r2SCAN gives Ni$_{3}$Mo$_{2}$N$_{4}$ in P$\bar{1}$, #2 (remark: the magnetic order is undecided) a net spin moment of 0.02 μ_B/atom.
r2SCAN predicts that CoNiGe in Pnma, #62 has a net spin moment of 0.00 μ_B/atom.